gas-phase dissociative electron attachment e⁻ + AlH(SMe) → AlH⁻ + SMe by ωB97M-V//ωB97X-D3(BJ) (remark: not checked against measurements) -> 0 K thermochemical threshold energy 2.18 eV
Ru(0001) with an adatom, reaction Ru(acac)2* → Ru(acac)2(g) at the added Ru atom (originally bonded to 3 Ru), A = 1.57 nm² per surface cell by RPBE//r2SCAN+rVV10 (remark: not checked against measurements) -> etch product desorption energy 0.25 eV
H$_{2}$O on clean α-Al$_{2}$O$_{3}$(1$\bar{1}$02), 0.82 intact molecules per nm² by r2SCAN+rVV10 -> net Bader charge of the adsorbate -0.06 e, vacuum-level change caused by the adsorbate -0.34 eV
NiCuSb$_{2}$ (P$\bar{3}$m1), relaxed using the r2SCAN functional by PBEsol -> Fermi velocity averaged over the Fermi surface 8.84 ×10⁵ m/s
single Cu adatom on the Co(0001) surface alloy with 25 at.% Pd in the outermost layer by r2SCAN+rVV10 (remark: this method missed its lab check on metal adatoms; the added element's arrangement is assumed) -> adsorption energy relative to the free atom (negative = bound) -3.488 eV
GaAs (gallium arsenide), zinc atom occupying a gallium lattice site, charge -1, atom: Ga with 4 As at 2.43 to 2.47 Å, 4.0 Å from the defect by PBEsol ΔSCF on r2SCAN geometries (remark: such values missed their lab check, which had only other elements; one k-point can split like atoms by about 0.3 eV) -> ΔBE(Ga 2p) vs. defect-free bulk -0.26 eV
CH$_{3}$CHCH* → CH$_{3}$CCH* + H* on Cu(111) by optB88-vdW//rev-vdW-DF2 (remark: not checked against measurements) -> ΔE of reaction with adsorbates at infinite separation 0.20 eV
α-quartz silica (P3$_{2}$21), aluminum diffusing interstitially, path: the lowest for long-range travel along one line, charge +3 by HSE06 (remark: not checked against measurements) -> diffusion energy barrier 0.23 eV
In-Ga-Zn oxide (amorphous, 1:2:1 metal atomic ratio), O atom (bonded to 3 Ga; 2.88 Å from the defect) at an O vacancy (charge 0; the missing O was bonded to 2 Ga and 1 Zn; nearest metals Zn at 1.6 Å, Ga at 1.6 Å, Ga at 1.6 Å, Ga at 3.1 Å and Ga at 3.3 Å) by r2SCAN (remark: such values missed their lab check; a learned potential made the glass) -> ¹⁷O C_Q 5.92 MHz, electric-field-gradient (EFG) asymmetry η 0.10
pristine CoSi$_{2}$(111) terminated by a complete Si–Co–Si triple layer, Al atom (in C4H10AlO; bonded to O and C, and to Co of the surface) of reacted AlMe2(OiPr) (split into C4H10AlO (on Co and Si) and CH3 (on Si)), coverage 0.91 × 10¹⁴ cm⁻² by r2SCAN+rVV10 (remark: other products may be lower) -> bonded Al–O distance 1.86 angstrom, bonded Al–C distance 1.94 angstrom, bond length between adsorbate Al and surface Co 2.33 angstrom, height z (z = 0 at the top heavy atom of the adsorbate-free surface) 1.7 angstrom
gas-phase dissociative electron attachment e⁻ + SnH3(NHtBu) → SnH3⁻ + NHtBu by PBE0-D3(BJ)//ωB97X-D3(BJ) (remark: not checked against measurements) -> 0 K thermochemical threshold energy 0.92 eV
gas-phase reaction Rh(EtCp)(cod) → RhH(cod) + cyclo[C(CHCH3)CHCHCHCH], cod: 1,5-cyclooctadiene by optB88-vdW//PBE0-D3(BJ) (remark: the same calculation in ωB97M-V missed its lab check on main-group barriers) -> enthalpy barrier at 298 K for one step 293.6 kJ/mol
NH$_{3}$* → NH$_{2}$* + H* on Mo(110) precovered with 2.7 N(CH$_{3}$)$_{2}$/nm², lateral cell area: 1.12 nm² by RPBE//rev-vdW-DF2 (remark: not checked against measurements) -> ΔE of reaction with adsorbates at infinite separation -0.99 eV
gaseous ReBr⁺, sextet, cation of: rhenium monobromide by ωB97X-D3(BJ) -> zero-point vibrational energy (ZPVE) 0.020 eV, harmonic frequency 320 1/cm
PtCl2(CO) adsorbed on Si-terminated PtSi(011) (axes b < a < c) by rev-vdW-DF2 -> net Bader charge of the adsorbate -0.93 e, ΔΦ (after minus before adsorption) at one adsorbate per 1.58 nm² 0.59 eV, ω$_{max}$ of the adsorbate (harmonic) 2070 1/cm
model 4 of a 4H-SiC slab with SiO$_{2}$-covered polar surfaces, C atom (bonded to 1 C at 1.64 Å and 3 Si at 1.92 to 1.94 Å; 2.1 Å from the defect's centre; 1.3 Å into the 4H-SiC from the interface at the Si face (0001) of 4H-SiC) at a C dangling bond (backed by three C, a C on a Si site of the top layer) with added Cl (charge 0; at the interface at the Si face (0001) of 4H-SiC) in a stack by HSE06 ΔSCF (remark: atoms' shifts narrowly missed their lab check; one small model of the interface) -> E$_{B}$(C 1s) − ⟨E$_{B}$⟩(C 1s inside defect-free 4H-SiC) 0.80 eV
O-site F in amorphous In-Zn mixed oxide ([In]:[Zn] = 2:1), O site, originally CN = 3 with r(O–In) = 2.09, 2.09, 2.12 Å, E$_{C}$ − E$_{F}$ = 0, w.r.t. ½F$_{2}$ and ½O$_{2}$ by HSE06 (remark: a learned potential made the glass; not checked against measurements; one site in one model) -> formation energy of the defect in the +1 charge state -1.74 eV
gas-phase dissociation SiCl2(NHtBu) → SiCl2 + NHtBu by B2GP-PLYP-D3(BJ)//ωB97X-D3(BJ) (remark: not checked against measurements) -> bond dissociation energy at 0 K 2.62 eV
bare W(110) slab, reaction SiH3(nBu) → SiH2(nBu)* + H* (SiH3(nBu) = butylsilane), slab cell with a surface area of 1.13 nm² by r2SCAN+rVV10 (remark: not checked against measurements) -> reaction energy from the separated reactants to the adsorbed products, with the surface annealed -3.84 eV
bare TiN(100), reaction HexSH → C6H13S* + H* (by S-H scission, with the H going to the surface's N; HexSH = hexanethiol), 1.16 nm² cell by r2SCAN+rVV10 -> q$_{B}$(reacting Ti, TS) from Bader charge analysis 1.86 e, q$_{B}$(reacting N, TS) from Bader charge analysis -1.75 e, q$_{B}$(reacting S, TS) from Bader charge analysis -0.42 e, q$_{B}$(reacting H, TS) from Bader charge analysis 0.28 e
gaseous FeF3, name: iron trifluoride by binary-encounter-Bethe (BEB) theory on Hartree-Fock orbitals with an ωB97M-V threshold (remark: not checked against measurements; Hartree-Fock's electronic state may differ from DFT's) -> total electron-impact ionization cross section Q$_{ion}$(15 eV) 0.0698 Å², total electron-impact ionization cross section Q$_{ion}$(20 eV) 0.620 Å², total electron-impact ionization cross section Q$_{ion}$(30 eV) 2.29 Å², total electron-impact ionization cross section Q$_{ion}$(50 eV) 4.22 Å², total electron-impact ionization cross section Q$_{ion}$(70 eV) 5.11 Å², total electron-impact ionization cross section Q$_{ion}$(100 eV) 5.61 Å²
Si(100)-(2×1), with one H on each dimer atom, C atom (in C5H6F3O2; bonded to H, O and 2 C) of reacted trifluoroacetylacetone (enol) (turned into C5H6F3O2 (with H from the slab, on Si)), coverage 0.85 per nm² by r2SCAN ΔSCF on r2SCAN+rVV10 geometries (remark: not checked against measurements; other products may be lower) -> core-level C 1s binding-energy shift (relative to C bonded to O and 2 C in gaseous Htfac, 1.24, 1.41 and 1.54 Å from its heavy neighbours) -1.92 eV, initial-state part of the C 1s shift (relative to C bonded to O and 2 C in gaseous Htfac, 1.24, 1.41 and 1.54 Å from its heavy neighbours) -0.49 eV, final-state (screening) part of the C 1s shift (relative to C bonded to O and 2 C in gaseous Htfac, 1.24, 1.41 and 1.54 Å from its heavy neighbours) -1.43 eV
superlattice intrinsic stacking fault on (1 1 1) with displacement vector 1/3[-1 -1 2] in L12 Al3Li by r2SCAN (remark: not checked against measurements) -> stacking fault energy 0.111 J/m²
polar o-phase (Pca21) HfO$_{2}$ (001) film with 6 layers of metal ions and vacuum on both sides, polarization along c, 1×2 surface cell, positive and negative polar surfaces bearing 2 OH⁻ and 2 H⁺ respectively, Mg-doped (1 on Hf sites, with 1 O vacancy, per 52 Å² cell), dopants in the surface cation layer on the negative side by r2SCAN+rVV10 (remark: not checked against measurements) -> solution energy (taking up rock-salt MgO and giving off monoclinic HfO2) -0.194 eV per Mg
In-Ga-Zn oxide (amorphous, 3:1:2 metal atomic ratio), O atom (bonded to 3 In and 1 Zn; 2.99 Å from the defect) at an O vacancy holding one H (charge -1; as H on metal; the missing O was bonded to 2 In, 1 Ga and 1 Zn; nearest metals Ga at 1.9 Å, Zn at 1.9 Å, In at 2.1 Å, In at 2.3 Å and In at 3.7 Å) by r2SCAN (remark: such values missed their lab check; a learned potential made the glass; metals trap two of the electrons, and in HSE06 such forms are almost never as stable as charge +1) -> ¹⁷O C_Q 2.02 MHz, electric-field-gradient (EFG) asymmetry η 0.46
the gas-phase dissociation AlFBr → AlF + Br by CCSD(T)//ωB97X-D3(BJ) (remark: not checked against measurements) -> bond dissociation energy at 0 K 2.16 eV
clean anatase TiO$_{2}$(101) surface, reaction HfCl4 → HfCl3* + Cl* (dissociative adsorption), lateral cell area of 1.16 nm² by RPBE//r2SCAN+rVV10 (remark: r2SCAN+rVV10 missed its lab check on barriers; a higher saddle may lie on the way) -> activation energy from the adsorbed state 0.37 eV, ΔE‡ measured from the infinitely separated reactants 0.18 eV, reverse activation energy 0.21 eV
Cl$_{2}$ adsorbed on hydroxylated hexagonal La$_{2}$O$_{3}$(0001) with 10.0 OH per nm², 0.83 intact molecules per nm² by r2SCAN+rVV10 (remark: one of several forms of this termination; the surface is metastable, as it has a lower form; at best metastable, as a reacted form is lower in r2SCAN+rVV10; a bond of the surface opens) -> shortest bond from adsorbate Cl to surface La 3.17 angstrom, shortest bond from adsorbate Cl to surface O 2.02 angstrom, O-H(surf)···Cl hydrogen bond length (shortest, H···Cl) 2.39 angstrom, largest change in chlorine-chlorine bond length on adsorption 0.271 angstrom
amorphous SiO2 on amorphous InGaZnO4, model's 9 In atoms bonded to six O in the amorphous InGaZnO4 in a stack by PBEsol on HSE06 geometries (remark: atoms' shifts narrowly missed their lab check; one small model of the interface) -> mean initial-state In 3d BE shift vs. the mean line inside the a-InGaZnO$_{4}$ 0.10 eV, lowest initial-state contribution to the indium 3d chemical shift from the mean peak position inside the amorphous InGaZnO$_{4}$ -0.32 eV, highest initial-state In 3d binding energy shift with respect to the average inside the a-InGaZnO$_{4}$ 0.71 eV
In-Ga-Zn oxide (amorphous, 3:1:1 metal atomic ratio), O atom (bonded to 3 In and 1 Ga; 2.70 Å from the defect) at an O vacancy holding one H (charge +1; as H on metal; the missing O was bonded to 3 In; nearest metals In at 2.1 Å, In at 2.1 Å, In at 2.1 Å, Ga at 3.5 Å and In at 3.8 Å) by r2SCAN (remark: not checked against measurements; a learned potential made the glass; without the cell's charged background, about 0.2 eV higher per unit of positive charge; with the core hole its sign may differ) -> initial-state oxygen 1s core-electron binding energy minus its mean value in the film without defects 0.41 eV, initial-state ΔBE(O 1s) vs. the same atom without the defect 0.17 eV
formation of OsO$_{2}$(NH$_{2}$O)(OH) from OsO$_{4}$ and NH$_{3}$ via gas-phase addition by CCSD(T)//ωB97X-D3(BJ) (remark: not checked against measurements) -> Δ$_{r}$H(298 K) 117.0 kJ/mol
perovskite-type SrTiO$_{3}$ in which barium replaces 1 of the strontium atoms in 4 formula units, (110) film at -2% biaxial strain, space group Pmm2, pseudocubic axes a ≤ b by LDA (remark: not checked against measurements; for one orientation of the dopants) -> lattice parameter along the a axis 3.868 angstrom, unit-cell dimension b 3.868 angstrom, cell parameter along the c axis 3.802 angstrom, V$_{cell}$/Z 56.84 Å^3, average cation–anion–cation bond angle between linked octahedra 172.2 deg, largest cell-angle deviation Δθ$_{max}$ from 90° 1.9 deg